DFT results

SnGeO$_{4}$ (Pnc2), +1.5% biaxial strain parallel to (001) by GGA-PBEsol → electron effective mass 0.17 m0
aluminum gallium oxide AlGa$_{3}$O$_{6}$ (R3), (0001) in-plane biaxial strain of +2%, no out-of-plane cell relaxation by GGA-PBE → electron effective mass 0.24 m0
calcium lead titanium oxide CaPbTi$_{2}$O$_{6}$ (Pmm2), at 2.5 gigapascals by DFT-LDA (remark: doubtful) → electron effective mass 0.83 m0
GeSi$_{2}$N$_{4}$ (Pm) by AM05 → electron effective mass 0.40 m0
Hf3SnO8 (P-4m2), at 6 GPa by GGA-PBEsol → electron effective mass 0.44 m0
Zn$_{4}$SSe$_{2}$Te (Pmm2), +1% uniaxial deformation along [100] by GLLB-SC → electron effective mass 0.14 m0
silver tantalum niobium oxide Ag$_{2}$TaNbO$_{6}$ (R3), +1.2% biaxial strain parallel to (0001) by TPSS → electron effective mass 0.67 m0
GeBi$_{4}$Te$_{7}$ (P-3m1) by r²SCAN → electron effective mass 0.13 m0 [experiment: electron mass = 0.27 m_e (conductivity mass, strongly degenerate n-type, reflectivity)]
AgTlTeO$_{3}$ (Iba2), [100]–[010] shear strain: +3.38% by r²SCAN → electron effective mass 0.58 m0
InGa3N4 (P3m1), on the lattice of InAl3N4 by GGA-PBE → electron effective mass 0.13 m0
strontium bismuth tantalum oxide Sr$_{2}$BiTaO$_{6}$ (Amm2) by DFT-LDA → electron effective mass 0.87 m0
indium aluminum oxide InAlO$_{3}$ (R32), +2.25% uniaxial deformation along [0001] by DFT-LDA → electron effective mass 0.27 m0
AlAsO$_{4}$ (I-4), -1.6% biaxial strain parallel to (001) by GGA-PBEsol → electron effective mass 0.58 m0
MgSiO$_{3}$ (C2/m), +1.5% biaxial strain parallel to (001) by GGA-PBEsol → electron effective mass 0.42 m0
Cd2HfPbO6 (I4/m) by vdW-DF-cx → electron effective mass 0.17 m0
TiSi6C7 (R3m), -0.75% uniaxial strain along [0001] by rSCAN → electron effective mass 0.95 m0
magnesium zinc sulfide MgZn$_{3}$S$_{4}$ (Pmm2), +1% biaxial strain parallel to (001) by GGA-PBE → electron effective mass 0.19 m0
Li$_{5}$Cl$_{4}$Br (I4/mmm) by PBE+D3(BJ) → electron effective mass 0.45 m0
ZnHgS2 (P3m1) by DFT-LDA → electron effective mass 0.07 m0
K2PtBr6 (Fm-3m), at 2 GPa by GGA-PBE → electron effective mass 0.39 m0
magnesium lanthanum oxide MgLa$_{2}$O$_{4}$ (I4/mmm), +1.6% biaxial strain parallel to (001) by r²SCAN → electron effective mass 0.57 m0
β-Si3N4 (P63/m) by r²SCAN → electron effective mass 0.49 m0 [experiment: Si3N4 (amorphous): electron mass = 0.5 m_e (film, approximate value)]
Ag4FCl3 (P4/mmm), -0.5% biaxial strain in the (110) plane by GFN1-xTB (tight binding) → electron effective mass 0.88 m0
Cd$_{5}$S$_{3}$Se$_{2}$ (R3m), -1% biaxial strain parallel to (11-20) by GGA-PBEsol → electron effective mass 0.08 m0
Zr4S5Se3, sheet, +3.2% biaxial strain in its plane by RPBE (remark: doubtful) → electron effective mass 0.53 m0
barium strontium titanium oxide BaSrTi$_{2}$O$_{6}$ (P4/mmm) by rSCAN → electron effective mass 0.61 m0
CO$_{2}$ (C2/c) by GGA-PBE → electron effective mass 1.09 m0
gallium telluride GaTe, two-dimensional crystal, uniaxial strain of +3% in the sheet plane, transverse to the shortest primitive vector by WC (remark: doubtful) → electron effective mass 0.28 m0
Be3ZnO4 (Amm2) by r²SCAN → electron effective mass 0.47 m0
MgBiSbSe$_{4}$ (C2/m) by GGA-PBEsol (remark: doubtful: the differences between the cells may be largely numerical noise or rounding) → electron effective mass 0.27 m0
In3Ga2Al3N8 (Pm) by r²SCAN → electron effective mass 0.19 m0
thortveitite (Sc$_{2}$Si$_{2}$O$_{7}$), +1% biaxial strain parallel to (001) by GGA-PBEsol → electron effective mass 2.00 m0